With HSE, we obtain for oxygen interstitial near the heterointerface of an amorphous ZrO$_2$ film on amorphous Al$_2$O$_3$ (within amorphous ZrO$_2$, 3.2 Å off interface 2, attached to 2 O in charge state q = +2, to 3 Zr in charge state q = -2) (remark: one site in one model; its depth differs with its charge; this method missed its lab check) a (+2/+1) charge transition level above the VBM of amorphous ZrO$_2$ of 1.13 eV, a separation between the amorphous ZrO$_2$ conduction-band edge and the +2/+1 trap level, E$_C$ − E$_t$ of 3.93 eV, a (+2/+1) charge transition level above the VBM of amorphous Al$_2$O$_3$ of 0.75 eV and a separation between the amorphous Al$_2$O$_3$ conduction-band edge and the +2/+1 trap level, E$_C$ − E$_t$ of 4.69 eV. With LAK on r²SCAN geometries, we obtain for an O atom (bonded to 2 Ga and 1 Zn; 3.81 Å from the defect) at interstitial H (charge -1; as a hydroxyl; nearest metals Ga at 2.3 Å, Zn at 2.5 Å, Ga at 2.7 Å, Zn at 2.8 Å and Ga at 2.9 Å) in gallium zinc oxide (amorphous, 2 Ga per 1 Zn) (remark: such values missed their lab check; a learned potential made the glass; metals trap two of the electrons) a ¹⁷O quadrupole coupling constant (C_Q) of 4.61 MHz. Calculations on an O atom (neighbours Ga at 1.95 Å (which has 4 O), Zn at 2.09 Å (5 O), In at 2.20 Å (5 O), In at 2.23 Å (6 O); 2.53 Å from the defect) at an O vacancy holding one H (charge +1; as H on metal; the missing O was bonded to 1 In, 1 Ga and 1 Zn; nearest metals Ga at 1.8 Å, In at 2.1 Å, Zn at 2.3 Å, Ga at 3.1 Å and In at 3.7 Å) in a-In–Ga–Zn–O with cation ratio In:Ga:Zn = 3:2:1 with HSE06 ΔSCF on r²SCAN geometries (remark: not checked against measurements; a learned potential made the glass; without the cell's charged background, about 0.2 eV higher per unit of positive charge) yield an O 1s core-level binding energy shift relative to the O average in the defect-free film of 0.25 eV. With HSE06 (partly with r²SCAN force constants) + T-matrix and Boltzmann transport, we obtain for a P atom occupying a Zn lattice site in zincblende zinc(II) selenide [#216] (charge state +1, free-carrier scattering neglected) (remark: the same calculation in r2SCAN missed its lab check on dopants that give free carriers; the defect's scattering is probably a little low; from a small supercell, whose images affect the defect strongly; rough, as an atom is too loosely held to be harmonic) a k$_L$ (300 K, defect conc. 1e17 cm⁻³) of 17.3 W/(m·K), a κ$_{lat}$(300 K) at a defect concentration of 1×10¹⁸ cm⁻³ of 16.3 W/(m·K), a lattice heat conductivity for 1 × 10¹⁹ defects per cubic centimeter at 300 K of 13.3 W/(m·K), a lattice contribution to the thermal conductivity at 300 K with 1 × 10²⁰ defects per cm³ of 7.05 W/(m·K) and a κ$_{lat}$(300 K) at a defect concentration of 1×10²¹ cm⁻³ of 2.05 W/(m·K). With r²SCAN+rVV10, we obtain for the band of the O-C stretch of CH3 bonded to O (2 modes per cell) at the reacting site after the step N-H* + Si(nPr)(OMe)3 → N-Si(nPr)(OMe)2* + MeOH on (0001)-oriented β-Si$_3$N$_4$ with 6.0 NH$_2$ and 6.0 NH surface species per nm² (1.5 nm² surface cell) (remark: the product may have lower forms) an average bond length for the stretching mode of 1.422 Å, an interatomic force constant along the bond axis, from the Cartesian Hessian of 21.1 eV/Å² and a relative weight of the specified vibration in the band of 74 %. Calculations on an isolated Pb adatom on the clean (010) surface of NiSi (space group Pnma, shortest axis b) with r²SCAN+rVV10 (remark: this method missed its lab check on barriers; the thin slab distorts; the surface is metastable, as it has a lower form) yield a lowest hopping diffusion barrier of 0.573 eV. With rev-vdW-DF2, we obtain for an ordered monolayer of the thiol C12H26S (R-SH → RS* + ½ H2, R = dodecyl) on clean cobalt (0001) surface (surface density 4.76 molecules per nm², 1 in each cell) (remark: this kind of calculation missed its lab check; such changes were mostly too negative) a work function change upon coating of -1.92 eV. Calculations on a Br atom occupying an O lattice site in ferroelectric lithium tantalate [#161] with r²SCAN with HSE06 band edges (remark: an unsure finite-size correction; the host's gap is unsure; this method missed its lab check) yield a charge-state transition level (5+/3+) referenced to the VBM of 1.21 eV and a charge-state transition level (5+/3+) under the CBM of 4.23 eV.